{"formula": "reaction Rh(CH2CHCHCH2)(Cp)* → Rh(Cp)* + CH2CHCHCH2* on Rh(111) precovered with 1.9 (Cp) per nm²", "case": "1.57 nm² cell", "xc": "harmonic transition-state theory on rev-vdW-DF2", "remark": "this method missed its lab check on clean surfaces' barriers; an adsorbate's ring lies on the surface, and has nearly left its metal; an adsorbed state may be short-lived; the barrier may be too high, as the path starts above the reactants' lowest state; DFT didn't follow the whole path; may be too fast, as any rise to the separated fragments isn't counted", "log10(kf/s⁻¹) at 200 °C": -0.2, "log10(kf/s⁻¹) at 300 °C": 2.0, "log10(kf/s⁻¹) at 400 °C": 3.5}
{"formula": "4H-SiC", "sg": "P63mc", "case": "Mg on Si's site next to P on C's site, 4H polytype, charge +2, spin 3/2, on the quasi-cubic site of C and the quasi-cubic site of Si, about C3v symmetry, nucleus: P with 3 Si at 2.17 Å and 1 Mg at 2.39 Å, part of the defect, 3.18 Å from the atom with the most spin", "xc": "hybrid DFT (HSE06)", "remark": "the isotropic part lacks core polarization", "³¹P principal hyperfine coupling constant (smallest in magnitude) [MHz]": 109, "³¹P hyperfine parameter Ayy (principal value of intermediate magnitude) [MHz]": 109, "³¹P principal hyperfine coupling constant (largest in magnitude) [MHz]": 188}